Calculated properties

Crystal, Symmetry, Functional, Result
Bi12Rh4Ca, #204, r2SCAN+rVV10, DOS at EF 0.40 per eV per atom
Ag5CuF8, Cm, r2SCAN+U, Bader partial charge averaged over Ag sites 0.86 e; Bader partial charge averaged over Cu sites 1.41 e; Bader partial charge averaged over F sites -0.71 e
MgLaCa2, #139, r2SCAN, magnetic moment per atom 0.00 μB per atom
In2Ni2Mg, #11, r2SCAN, volume per atom 17.2 Å³ per atom
C9H12N4O3, P-1, r2SCAN+rVV10, formation energy -0.33 eV per atom
NbCo2B4, Immm, r2SCAN, reflectivity (450 nm) 48 %; reflectivity (550 nm) 53 %; reflectivity (633 nm) 57 %; reflectivity (650 nm) 57 %
Fe2CuZn, Cmm2, r2SCAN, main component Vzz of the EFG tensor at Cu -0.85 ×10²¹ V/m²; Cu-site field-gradient asymmetry parameter 0.64; absolute value of eQV_zz/h at the copper nucleus 4.52 MHz; frequency of the uppermost Cu NQR line 2.41 MHz; main component Vzz of the EFG tensor at Zn -2.55 ×10²¹ V/m²; Zn-site field-gradient asymmetry parameter 0.86
Rb2GeP2, #72, r2SCAN + spin-orbit coupling, SOC-induced valence-band spin splitting 0.00 meV; k-linear spin-splitting coefficient of the valence band 0.00 eV Å; spin-splitting energy ΔE (CB) 0.00 meV; linear spin-splitting coefficient of the conduction band 0.00 eV Å
Pd9BaGe2, #141, r2SCAN, main component Vzz of the EFG tensor at Ba 1.67 ×10²¹ V/m²; Ba-site field-gradient asymmetry parameter 0.00; absolute value of eQV_zz/h at the barium nucleus 9.54 MHz; frequency of the uppermost Ba NQR line 4.77 MHz; main component Vzz of the EFG tensor at Ge 7.35 ×10²¹ V/m²; Ge-site field-gradient asymmetry parameter 0.42
Ba2SrBi6Ta6O27, Immm, r2SCAN shifted to the HSE06 gap, refractive index at 589 nm for light polarized along a 2.34; refractive index for 589 nm light polarised parallel to the b-axis 2.33; refractive index along the c axis at 589 nm 2.28
Sn5Rh2, #15, r2SCAN, main component Vzz of the EFG tensor at Rh 4.66 ×10²¹ V/m²; Rh-site field-gradient asymmetry parameter 0.12
Ga3V2Ta3, #193, r2SCAN, ρ × λ (worst axis) 52.1 ×10⁻¹⁶ Ω m²